First-principles data

Within LDA, AgIn in Cmcm (remark: doubtful) is found to have a mean Fermi velocity of 10.29 10⁵ m/s.

La2Au in Fm-3m was studied in LDA (remark: doubtful), where its mean Fermi velocity equals 3.022 10⁵ m/s.

Ti2C in P-3m1 was studied in LDA (remark: doubtful), where its mean Fermi velocity equals 2.354 10⁵ m/s.

Within rVV10, Ag2ScGe in P4/mmm (remark: doubtful) is found to have a mean Fermi velocity of 4.859 10⁵ m/s.

LaRuZn in P-6m2 was studied in OFR2 (remark: doubtful), where its mean Fermi velocity equals 3.245 10⁵ m/s.

Ba2CoGa in R3m was studied in LDA (remark: doubtful), where its mean Fermi velocity equals 2.209 10⁵ m/s.

Within PBEsol, Zn3Si in Cmmm (same cell size and shape as Cu3Si) (remark: doubtful) is found to have a mean Fermi velocity of 13.41 10⁵ m/s.

InAl2 in R-3m was studied in HSE06 (remark: doubtful), where its mean Fermi velocity equals 11.69 10⁵ m/s.